Calculated properties

Q: What does LDA give for B20 nickel monosilicide (biaxially strained by +1% in the (001) plane)?
A: The density of states within about 0.2 eV of the Fermi level is 0.320 states/eV per atom, the energy relative to the unstrained cell is 0.999 meV/atom and the mean in-plane stress, positive in tension is 1.513 GPa.

Q: What does LDA give for willemite-II silicon nitride (remark: doubtful: it includes the strain energy of another functional's geometry)?
A: The energy of formation is -1.40 eV per atom.
In the lab, Si3N4 (phase not stated) shows a formation enthalpy of -787.8 kJ/mol (298.15 K).